We ran HSE06 hybrid DFT on an O atom (bonded to 2 Si at 1.64 to 1.68 Å with an angle of 126°; 2.7 Å from the defect's centre; 1.8 Å into the amorphous SiO2 from the SiO2/HfO2 interface nearest the channel's lower face) at an O vacancy (charge 0; 1.3 Å into the amorphous SiO2 from the Si/SiO2 interface at the channel's lower face) in a stack of HfO2/SiO2 gate stack on Si(001) (remark: one small model of the interface) and found that its IAO partial charge on O in the ground state is -0.89 e.

When MgAlSi (#62) is calculated with r2SCAN meta-GGA (remark: not checked against measurements), the G/A (ballistic) across (111) is 0.565 ×10¹⁵ S/m² and the orientation-averaged ballistic conductance per unit area is 0.507 ×10¹⁵ S/m².

We ran rev-vdW-DF2 on Mo(321) slab with a CH2CHCH2 adsorbate layer (1.11 nm² cell) (remark: a forced packing, past saturation) and found that its work function at an adsorbate density of 8.1 nm⁻² is 3.96 eV and its mean Bader charge per adsorbate at 8.1 per nm² is -0.67 e.

We ran ωB97M-V/C-PCM//B3LYP-D4 on the aqueous cleavage of the In-N bond of In(OH)2(H2O)-NHIn(OH)2(H2O) (a cluster model of InN) by HF2⁻ (3 further explicit waters, etchant at 1 mol/L, a path on which the metal first binds the new group) (remark: this method missed its lab check; the change with temperature is unreliable; the metal has fewer neighbors than in many solids, so may react far more easily than its film; the metal may hold too few waters; ωB97M-V's barriers on metals are below measured ones; forms with a further bridge, which can be much lower, were left out) and found that its log10 of the Eyring rate constant per bond (s⁻¹) at 80 °C and 1 M etchant is 1.3.

We ran RPBE//rev-vdW-DF2 on the surface reaction Ta(CH3O)N(ads) → Ta(CH3O)(ads) + N(ads) on ε-TaN(10-11) with N termination (remark: the saddle has no imaginary mode on a rigid slab) and found that its intrinsic activation energy of the surface step, from the adsorbed reactant is 1.27 eV.

When YCo2B2 (#139) is calculated with r2SCAN + SOC + Boltzmann transport (remark: the same calculation in r2SCAN missed its lab check), the a-axis electron mean free path at 295 K, ρλ/ρ_ph is 12.5 nm, the c-axis electron mean free path at 295 K, ρλ/ρ_ph is 10.7 nm, the a-axis electron mean free path at 295 K (current-weighted average) is 12.9 nm and the λ_e along c (current-weighted, T = 295 K) is 11.5 nm.

When Bi on Zr's site in monoclinic ZrO2 (P21/c) (in its lowest form at each charge) is calculated with r2SCAN meta-GGA (remark: not checked against measurements), the relaxation volume (charge state -1, electron reservoir at the VBM) is 12.0 Å^3, the V_rel (q = -1, E_F = CBM) is 11.9 Å^3, the sensitivity of the defect formation energy to biaxial tensile strain in the (001) plane, charge state -1, electron chemical potential at the VBM is -206 meV/% and the strain derivative of the defect formation energy under uniaxial tension along [100], charge state -1, Fermi level at the VBM is -93 meV/%.

When polar orthorhombic (Pca21) HfO2 with Al on 3.12% of the cation sites and Nb on 3.12% of the cation sites (stress-free, one quasi-random Hf30AlNbO64 cell, uniform polarization reversal through the tetragonal structure) is calculated with r2SCAN+rVV10 (remark: not checked against measurements; the tetragonal structure is distorted), the ferroelectric switching energy barrier is 64.6 meV per formula unit, the energy difference between the reversed and initial states at fixed dopant positions is -0.7 meV per formula unit and the ½ΔP on switching, c-axis component is 52.0 μC/cm2.

When the reaction 1/2 S2(g) → S(surface) on initially bare Al(110), after adsorbing 1.1 S per nm² (0.90 nm² cell) is calculated with RPBE//r2SCAN+rVV10 (remark: r2SCAN+rVV10 missed its lab check), the mean ΔE_rxn from zero up to this coverage is -2.15 eV.

When a Zn atom (bonded to 4 O at 1.92 to 2.05 Å) in amorphous indium-zinc oxide (1:2 In:Zn) (defect-free, quenched sample 2) is calculated with r2SCAN with semicore states (remark: such values missed their lab check; a learned potential made the glass), the C_Q(⁶⁷Zn) is 29.6 MHz.

We ran HSE06 hybrid DFT on B20 PdAl (remark: not checked against measurements) and found that its ρ₀λ product (constant mean free path approximation) is 18.2 ×10⁻¹⁶ Ω m².

When La,Al-codoped polar orthorhombic (Pca2_1) Hf0.5Zr0.5O2 with La on 6.25% and Al on 6.25% of the cation sites and compensating vacancies on 3.12% of the O sites (stress-free, one quasi-random Hf14Zr14La2Al2O62 cell, single domain, axis 1 the long one and 3 along the polarization as counted from fluorite) is calculated with DFT-LDA (remark: not checked against measurements; the polar phase is strongly distorted), the piezoelectric stress constant e33 is -1.88 C/m2, the piezoelectric stress constant e31 is 2.70 C/m2, the piezoelectric stress constant e32 is -2.70 C/m2, the piezoelectric stress constant e15 is 0.11 C/m2 and the piezoelectric stress constant e24 is 1.04 C/m2.

When the reaction NO* → N* + O* on Si-terminated CoSi2(111) is calculated with harmonic transition-state theory on RPBE//rev-vdW-DF2, the decadic logarithm of the forward rate coefficient in s⁻¹ at 200 °C is 7.6, the decadic logarithm of the forward rate coefficient in s⁻¹ at 300 °C is 8.6 and the decadic logarithm of the forward rate coefficient in s⁻¹ at 400 °C is 9.3.

When gaseous MoCp2Br (name: bromobis(cyclopentadienyl)molybdenum) is calculated with ωB97M-V//ωB97X-D3(BJ), the ground state multiplicity M is 2.

We ran ωB97M-V//ωB97X-D3(BJ) on the gas-phase dissociation SiCpCl⁻ (rearranged) → SiCl + Cp⁻ (remark: not checked against measurements) and found that its dissociation energy at 0 K is 1.84 eV.

We ran HSE06 hybrid DFT on P replacing N in wurtzite AlN (charge +1, spin 1/2, about C3v symmetry, nucleus: Al with 4 N at 1.90 to 1.91 Å, 3.1 Å from the atom with the most spin) (remark: the isotropic part lacks core polarization) and found that its ²⁷Al isotropic hyperfine coupling constant is 6.24 MHz and its ²⁷Al anisotropic hyperfine constant b (A∥ = a + 2b) is 0.21 MHz.